{"compound": "otherwise clean Si0.5Ge0.5(001)-2×1, strained to the lattice of Si (−2.0%)", "system": "reaction NH2* → NH* + H* (decomposition of an adsorbed fragment; the group's H moves to a surface Ge atom that is two bonds from its site, and its N atom bonds to a surface Ge atom that is bonded to its site) at the two atoms of one dimer (Si-NH2 and Si-H), 2.36 nm² cell", "method": "r2SCAN+rVV10", "remark": "a state with two lone dangling bonds may have a lower, spin-polarized form; one random arrangement of the alloy; the reference surface relaxed to a lower form", "d_H-Ge (new bond, final state) [Å]": 1.55, "d_N-Ge (new bond, final state) [Å]": 1.97}